* amorphous In-Ga-Zn oxide (In:Ga:Zn = 3:2:1), In atom (bonded to 5 O; to 6 O without the defect; 2.92 Å from the defect) at interstitial H (charge +1; as a hydroxyl; nearest metals Ga at 2.4 Å, Ga at 2.6 Å, Ga at 2.6 Å, In at 2.6 Å and In at 2.9 Å): LAK on r2SCAN geometries (remark: such values missed their lab check, which had only other elements; a learned potential made the glass) ¹¹⁵In quadrupole coupling C_Q (eQV_zz/h) 211 MHz
* a-In–Ga–Zn–O with cation ratio In:Ga:Zn = 3:1:1, In atom (bonded to 5 O and 1 H; to 5 O without the defect; 2.40 Å from the defect) at an O vacancy holding one H (charge -1; as H on metal; the missing O was bonded to 4 In; nearest metals In at 2.1 Å, In at 2.1 Å, In at 2.5 Å, In at 2.6 Å and In at 2.8 Å): HSE06 on r2SCAN geometries (remark: such values missed their lab check, which had only other elements; a learned potential made the glass; it may ionize in a larger cell; metals trap two of the electrons, and in HSE06 such forms are almost never as stable as charge +1) ¹¹⁵In quadrupole coupling C_Q (eQV_zz/h) -262 MHz
* a-In–Ga–Zn–O with cation ratio In:Ga:Zn = 10:1:1, In atom (bonded to 6 O; 3.71 Å from the defect) at an O vacancy holding two H (charge 0; as two H on metals; the missing O was bonded to 2 In and 1 Ga; nearest metals In at 1.8 Å, In at 2.1 Å, Ga at 2.9 Å, In at 3.2 Å and In at 3.5 Å): HSE06 on r2SCAN geometries (remark: such values missed their lab check, which had only other elements; a learned potential made the glass) ¹¹⁵In quadrupole coupling C_Q (eQV_zz/h) -266 MHz
* indium gallium oxide (amorphous, 2 In per 1 Ga), In atom (bonded to 6 O at 2.07 to 2.30 Å), defect-free, melt-quenched sample 6: LAK on r2SCAN geometries (remark: such values missed their lab check, which had only other elements; a learned potential made the glass) ¹¹⁵In quadrupole coupling C_Q (eQV_zz/h) -235 MHz
* indium gallium oxide (amorphous, 1 In per 1 Ga), In atom (bonded to 6 O at 2.03 to 2.29 Å), defect-free, melt-quenched sample 8: LAK on r2SCAN geometries (remark: such values missed their lab check, which had only other elements; a learned potential made the glass) ¹¹⁵In quadrupole coupling C_Q (eQV_zz/h) -226 MHz
* indium zinc oxide (amorphous, 5 In per 1 Zn), In atom (bonded to 6 O at 2.06 to 2.33 Å), defect-free, melt-quenched sample 6: r2SCAN with semicore states (remark: such values missed their lab check, which had only other elements; a learned potential made the glass) ¹¹⁵In quadrupole coupling C_Q (eQV_zz/h) 289 MHz